We ran DFT-r2SCAN on monoclinic potassium lanthanum chromium oxide (KLaCr2O8) (P2_1/c, no. 14) and found that its electron occupation of the 3p subshell per potassium atom is 6.0, its occupied K 3p band centre relative to the VBM is -10.43 eV, its electron occupation of the 5d subshell per lanthanum atom is 1.0, its occupied La 5d band centre relative to the VBM is -2.79 eV, its electron occupation of the 4f subshell per lanthanum atom is 0.2 and its occupied La 4f band centre relative to the VBM is -1.74 eV.

We ran DFT-r2SCAN on tetragonal yttrium copper antimonide (Y4Cu3Sb8) (I-42m, no. 121) and found that its electron occupation of the 4d subshell per yttrium atom is 2.2, its EF-referenced center of mass of the occupied Y 4d partial DOS is -2.77 eV, its electron occupation of the 3d subshell per copper atom is 9.7, its EF-referenced center of mass of the occupied Cu 3d partial DOS is -3.42 eV, its electron occupation of the 5s subshell per antimony atom is 1.6 and its EF-referenced center of mass of the occupied Sb 5s partial DOS is -9.57 eV.

We ran DFT-r2SCAN on monoclinic Sc4FePt intermetallic (C2/c, no. 15) and found that its electron occupation of the 3d subshell per scandium atom is 1.8, its EF-referenced center of mass of the occupied Sc 3d partial DOS is -1.67 eV, its electron occupation of the 3d subshell per iron atom is 6.9, its EF-referenced center of mass of the occupied Fe 3d partial DOS is -2.08 eV, its electron occupation of the 5d subshell per platinum atom is 9.0 and its EF-referenced center of mass of the occupied Pt 5d partial DOS is -3.86 eV.

When orthorhombic barium copper silicide (BaCu4Si2) (Cmmm, no. 65) is calculated with DFT-r2SCAN, the electron occupation of the 5p subshell per barium atom is 6.0, the EF-referenced center of mass of the occupied Ba 5p partial DOS is -13.44 eV, the electron occupation of the 3d subshell per copper atom is 9.7, the EF-referenced center of mass of the occupied Cu 3d partial DOS is -3.35 eV, the electron occupation of the 3p subshell per silicon atom is 3.6 and the EF-referenced center of mass of the occupied Si 3p partial DOS is -2.83 eV.

When tetragonal lanthanum platinum aluminum nitride (LaPtAlN) (P4/nmm, no. 129) is calculated with DFT-r2SCAN, the electron occupation of the 3p subshell per aluminum atom is 1.8, the EF-referenced center of mass of the occupied Al 3p partial DOS is -3.81 eV, the electron occupation of the 2p subshell per nitrogen atom is 4.1 and the EF-referenced center of mass of the occupied N 2p partial DOS is -3.27 eV.

We ran DFT-r2SCAN on Na3RhO4 (P2/c) and found that its electron occupation of the 4d subshell per rhodium atom is 6.8, its EF-referenced center of mass of the occupied Rh 4d partial DOS is -4.17 eV, its electron occupation of the 2p subshell per oxygen atom is 5.0 and its EF-referenced center of mass of the occupied O 2p partial DOS is -2.95 eV.

We ran r2SCAN+U on monoclinic cesium iron scandium fluoride (CsFeScF6) (C2, no. 5) and found that its electron occupation of the 5p subshell per cesium atom is 6.0, its occupied Cs 5p band centre relative to the VBM is -7.52 eV, its electron occupation of the 3d subshell per iron atom is 6.1, its occupied Fe 3d band centre relative to the VBM is -3.34 eV, its electron occupation of the 3d subshell per scandium atom is 1.0 and its occupied Sc 3d band centre relative to the VBM is -5.63 eV.

We ran r2SCAN+U on triclinic InVO(PO4) (P-1, no. 2) and found that its electron occupation of the 3p subshell per phosphorus atom is 1.0, its occupied P 3p band centre relative to the VBM is -7.07 eV, its electron occupation of the 2p subshell per oxygen atom is 5.0 and its occupied O 2p band centre relative to the VBM is -4.57 eV.

When hexagonal LaY2Al6 intermetallic (P6/mmm, no. 191) is calculated with DFT-r2SCAN, the electron occupation of the 5d subshell per lanthanum atom is 2.6, the EF-referenced center of mass of the occupied La 5d partial DOS is -2.03 eV, the electron occupation of the 4f subshell per lanthanum atom is 0.1, the EF-referenced center of mass of the occupied La 4f partial DOS is -1.58 eV, the electron occupation of the 4d subshell per yttrium atom is 2.2 and the EF-referenced center of mass of the occupied Y 4d partial DOS is -1.94 eV.

We ran DFT-r2SCAN on rhombohedral BaSr3Ca2Mo2O12 (R3m, no. 160) and found that its electron occupation of the 5p subshell per barium atom is 5.9, its occupied Ba 5p band centre relative to the VBM is -10.87 eV, its electron occupation of the 4d subshell per molybdenum atom is 3.3, its occupied Mo 4d band centre relative to the VBM is -4.15 eV, its electron occupation of the 2p subshell per oxygen atom is 5.1 and its occupied O 2p band centre relative to the VBM is -1.90 eV.

When cubic FeCoIrAl intermetallic (F-43m, no. 216) is calculated with DFT-r2SCAN, the electron occupation of the 3p subshell per aluminum atom is 2.6 and the EF-referenced center of mass of the occupied Al 3p partial DOS is -4.36 eV.

We ran DFT-r2SCAN on Li2LaGdF8 (I-4) and found that its electron occupation of the 4f subshell per gadolinium atom is 7.0, its occupied Gd 4f band centre relative to the VBM is -0.48 eV, its electron occupation of the 2p subshell per fluorine atom is 5.6 and its occupied F 2p band centre relative to the VBM is -1.33 eV.

We ran DFT-r2SCAN on orthorhombic Cr2Pt5Al intermetallic (Pbam, no. 55) and found that its electron occupation of the 3d subshell per chromium atom is 4.9, its EF-referenced center of mass of the occupied Cr 3d partial DOS is -2.09 eV, its electron occupation of the 5d subshell per platinum atom is 9.0, its EF-referenced center of mass of the occupied Pt 5d partial DOS is -3.76 eV, its electron occupation of the 3p subshell per aluminum atom is 2.3 and its EF-referenced center of mass of the occupied Al 3p partial DOS is -4.60 eV.

We ran DFT-r2SCAN on tetragonal La2ZnAl7 intermetallic (P-4m2, no. 115) and found that its electron occupation of the 5d subshell per lanthanum atom is 2.3, its EF-referenced center of mass of the occupied La 5d partial DOS is -2.53 eV, its electron occupation of the 4f subshell per lanthanum atom is 0.2, its EF-referenced center of mass of the occupied La 4f partial DOS is -1.46 eV, its electron occupation of the 3d subshell per zinc atom is 9.9 and its EF-referenced center of mass of the occupied Zn 3d partial DOS is -7.88 eV.

When La2VIr3P4 (P-4m2) is calculated with DFT-r2SCAN, the electron occupation of the 5d subshell per lanthanum atom is 2.3, the EF-referenced center of mass of the occupied La 5d partial DOS is -3.19 eV, the electron occupation of the 4f subshell per lanthanum atom is 0.2, the EF-referenced center of mass of the occupied La 4f partial DOS is -2.02 eV, the electron occupation of the 3d subshell per vanadium atom is 4.0 and the EF-referenced center of mass of the occupied V 3d partial DOS is -1.65 eV.

When monoclinic Fe2(TeO3)Cl2 (P2_1/m, no. 11) is calculated with r2SCAN+U+rVV10, the electron occupation of the 5p subshell per tellurium atom is 1.9, the occupied Te 5p band centre relative to the VBM is -5.24 eV, the electron occupation of the 3p subshell per chlorine atom is 5.6 and the occupied Cl 3p band centre relative to the VBM is -2.86 eV.

When orthorhombic potassium silver strontium chloride (K2AgSrCl5) (Cmc2_1, no. 36) is calculated with r2SCAN+rVV10, the electron occupation of the 3p subshell per potassium atom is 6.0, the occupied K 3p band centre relative to the VBM is -12.37 eV, the electron occupation of the 4d subshell per silver atom is 9.9, the occupied Ag 4d band centre relative to the VBM is -1.80 eV, the electron occupation of the 3p subshell per chlorine atom is 5.7 and the occupied Cl 3p band centre relative to the VBM is -2.38 eV.

We ran DFT-r2SCAN on orthorhombic platinum gallium silicide (Pt2GaSi) (Pmmn, no. 59) and found that its electron occupation of the 3p subshell per silicon atom is 2.6 and its EF-referenced center of mass of the occupied Si 3p partial DOS is -4.83 eV.

We ran DFT-r2SCAN on monoclinic chromium cobalt arsenide (Cr3CoAs4) (P2/m, no. 10) and found that its electron occupation of the 3d subshell per chromium atom is 5.0, its EF-referenced center of mass of the occupied Cr 3d partial DOS is -2.32 eV, its electron occupation of the 3d subshell per cobalt atom is 7.9, its EF-referenced center of mass of the occupied Co 3d partial DOS is -1.82 eV, its electron occupation of the 4s subshell per arsenic atom is 1.6 and its EF-referenced center of mass of the occupied As 4s partial DOS is -11.39 eV.

We ran r2SCAN+rVV10 on orthorhombic technetium(VII) oxide (Tc2O7) (Pbca, no. 61) and found that its electron occupation of the 4d subshell per technetium atom is 4.2, its occupied Tc 4d band centre relative to the VBM is -4.37 eV, its electron occupation of the 2p subshell per oxygen atom is 4.6 and its occupied O 2p band centre relative to the VBM is -2.14 eV.

When monoclinic sodium copper gallium fluoride (NaCuGaF6) (C2/c, no. 15) is calculated with r2SCAN+U, the electron occupation of the 2p subshell per fluorine atom is 5.6 and the occupied F 2p band centre relative to the VBM is -2.96 eV.

We ran r2SCAN+rVV10 on monoclinic yttrium tin selenide (Y5SnSe5) (C2/m, no. 12) and found that its electron occupation of the 4d subshell per yttrium atom is 1.9, its electron occupation of the 5s subshell per tin atom is 1.3, its EF-referenced center of mass of the occupied Sn 5s partial DOS is -7.81 eV, its electron occupation of the 5p subshell per tin atom is 3.2, its EF-referenced center of mass of the occupied Sn 5p partial DOS is -1.97 eV and its electron occupation of the 4p subshell per selenium atom is 4.7.

We ran DFT-r2SCAN on monoclinic lanthanum cobalt nitride (LaCoN3) (C2/m, no. 12) and found that its electron occupation of the 5d subshell per lanthanum atom is 1.5, its occupied La 5d band centre relative to the VBM is -3.21 eV, its electron occupation of the 4f subshell per lanthanum atom is 0.2, its occupied La 4f band centre relative to the VBM is -2.28 eV, its electron occupation of the 3d subshell per cobalt atom is 7.5 and its occupied Co 3d band centre relative to the VBM is -1.93 eV.

We ran r2SCAN+rVV10 on monoclinic thallium lead cerium iodide (Tl2PbCeI8) (P2/m, no. 10) and found that its electron occupation of the 5d subshell per cerium atom is 2.1, its electron occupation of the 4f subshell per cerium atom is 1.1, its occupied Ce 4f band centre relative to the VBM is -1.13 eV, its electron occupation of the 5p subshell per iodine atom is 5.2 and its occupied I 5p band centre relative to the VBM is -1.70 eV.

We ran DFT-r2SCAN on K2(N3)I (P4/mbm) and found that its electron occupation of the 3p subshell per potassium atom is 6.0, its occupied K 3p band centre relative to the VBM is -12.71 eV, its electron occupation of the 2p subshell per nitrogen atom is 3.3, its occupied N 2p band centre relative to the VBM is -4.13 eV, its electron occupation of the 5p subshell per iodine atom is 5.7 and its occupied I 5p band centre relative to the VBM is -0.97 eV.

We ran DFT-r2SCAN on ScAg3In (Cmcm) and found that its electron occupation of the 3d subshell per scandium atom is 1.9, its EF-referenced center of mass of the occupied Sc 3d partial DOS is -2.02 eV, its electron occupation of the 4d subshell per silver atom is 9.8, its EF-referenced center of mass of the occupied Ag 4d partial DOS is -5.37 eV, its electron occupation of the 5s subshell per indium atom is 1.3 and its EF-referenced center of mass of the occupied In 5s partial DOS is -6.34 eV.

We ran DFT-r2SCAN on ScMg2CSb (P4/mmm) and found that its electron occupation of the 5p subshell per antimony atom is 4.5 and its EF-referenced center of mass of the occupied Sb 5p partial DOS is -3.00 eV.

We ran DFT-r2SCAN on monoclinic RhSbAs (P2_1/c, no. 14) and found that its electron occupation of the 4s subshell per arsenic atom is 1.7, its occupied As 4s band centre relative to the VBM is -11.18 eV, its electron occupation of the 4p subshell per arsenic atom is 3.4 and its occupied As 4p band centre relative to the VBM is -3.51 eV.

We ran r2SCAN+rVV10 on triclinic C5H13N3O4S (P-1, no. 2) and found that its electron occupation of the 2p subshell per carbon atom is 2.5, its occupied C 2p band centre relative to the VBM is -5.81 eV, its electron occupation of the 1s subshell per hydrogen atom is 0.5, its occupied H 1s band centre relative to the VBM is -7.08 eV, its electron occupation of the 2p subshell per oxygen atom is 5.0 and its occupied O 2p band centre relative to the VBM is -4.50 eV.

We ran r2SCAN+rVV10 on monoclinic EuGeBr4 (C2, no. 5) and found that its electron occupation of the 5d subshell per europium atom is 1.1, its electron occupation of the 4f subshell per europium atom is 7.0, its occupied Eu 4f band centre relative to the VBM is -0.11 eV, its electron occupation of the 4s subshell per germanium atom is 1.8, its occupied Ge 4s band centre relative to the VBM is -8.33 eV and its electron occupation of the 4p subshell per germanium atom is 1.6.

When Nb2Co2InSb (I-42d) is calculated with DFT-r2SCAN, the electron occupation of the 4d subshell per niobium atom is 4.3, the occupied Nb 4d band centre relative to the VBM is -2.14 eV, the electron occupation of the 3d subshell per cobalt atom is 7.9, the occupied Co 3d band centre relative to the VBM is -1.70 eV, the electron occupation of the 5s subshell per indium atom is 1.1 and the occupied In 5s band centre relative to the VBM is -6.11 eV.

When Li4Yb3Ge2N6 (C2/m) is calculated with DFT-r2SCAN, the electron occupation of the 4p subshell per germanium atom is 1.2, the EF-referenced center of mass of the occupied Ge 4p partial DOS is -6.40 eV, the electron occupation of the 2p subshell per nitrogen atom is 4.3 and the EF-referenced center of mass of the occupied N 2p partial DOS is -4.78 eV.